Computed values

Compound & Space group & System & experiment & Theory & Remark & Result \\
\hline
Sr4CrMoO8 & Cmmm & - & - & DFT (LDA) & - & magnetic moment 0.14 μ_B/atom \\
MAX-phase Mo2GaC & - & Ag on the Mo site, 25% Ag doping & - & DFT (r2SCAN) & - & a-axis lattice constant 3.041 Å; lattice parameter c 13.67 Å; average distance from the dopant site to its 3 nearest neighbors 2.518 Å; atomic volume change ΔΩ/Ω0 3.389 % \\
Y2ScCu3(101) surface & P4/mmm, no. 123 & 9.6 Å thick layer & - & SOGGA & doubtful: it includes the strain energy of another functional's geometry & surface energy σ 1.63 J/m2 \\
Ba3Sc2Bi4(010) surface & C2/m, no. 12 & 9.9 Å thick layer & - & hybrid DFT (HSE06) & - & surface energy σ 0.62 J/m2 \\
In8Te2Se3S3 & - & neutral Te vacancy (site 2 of 2) in a sheet, 32-atom cell, from the pure elements & - & vdW-DF2 & doubtful: it includes the strain energy of another functional's geometry & defect formation enthalpy ΔHf 0.55 eV \\
CaYAuGe & F-43m, no. 216 & Si on the Ge site, 1 out of 8 & - & r2SCAN+SOC & - & N(E) within ~0.4 eV of EF 0.300 states/eV per atom \\
2H delafossite copper aluminum dioxide & - & As on the Al site, 1 out of 8 & - & hybrid DFT (HSE06) & - & a-axis lattice constant 2.911 Å; lattice parameter c 11.32 Å; average distance from the dopant site to its 6 nearest neighbors 2.075 Å; atomic volume change ΔΩ/Ω0 4.238 % \\
Sc4PdGa3(110) surface & P4/mmm, no. 123 & 4.7 Å thick layer & - & hybrid DFT (HSE06) & - & N(E) within ~0.2 eV of EF 0.905 states/eV per atom \\
Al8NP7 & P-4m2, no. 115 & neutral P on the N site, 64-atom cell, chemical potentials of the pure elements & - & SevenNet-0 (machine-learned potential) & - & defect formation enthalpy ΔHf 0.48 eV \\
Hf4C3O & Cmmm & neutral C interstitial, 32-atom cell & - & DFT (r2SCAN) & - & N(E) within ~0.4 eV of EF 0.205 states/eV per atom \\
Ca2Mn2O2SSe & P1, no. 1 & neutral Se vacancy, 32-atom cell, chemical potentials of the pure elements & - & r2SCAN+rVV10 & doubtful: it includes the strain energy of another functional's geometry & defect formation enthalpy ΔHf 4.20 eV \\
VPt3S8 & P-3m1, no. 164 & Nb on the Pt site (site 1 of 2), 1 out of 9 & - & PBEsol+DMFT & - & largest screened d-shell local moment in the paramagnetic phase 1.002 Bohr magnetons; max. d-shell μ_inst 1.966 Bohr magnetons \\
CoCuCrS4 & P222, no. 16 & - & - & hybrid DFT (HSE06) & doubtful & largest on-site spin moment 2.314 Bohr magnetons \\
zincblende beryllium selenide & - & Fe on the Be site, 1 out of 27 & undoped BeSe (F-43m): band gap 4.0 eV & RS-DDH & doubtful: differences from other cells or methods may come from unequal k-meshes, smearings or other settings & calculated largest Eg near the Fermi energy 3.033 eV; calculated energy gap between occupied and unoccupied states 3.033 eV \\
Au2InGa2 & P63/mmc, no. 194 & neutral Ga on the In site, 30-atom supercell & - & DFT (r2SCAN) & - & N(E) within ~0.4 eV of EF 0.312 states/eV per atom \\
HfCr6P4 & P-6m2, no. 187 & As on the P site (6-fold site), 1 out of 12 & - & DFT (r2SCAN) & doubtful: the cells may be in different spin or electronic states, so their differences needn't come from the stated change & substitution energy -2.43 eV \\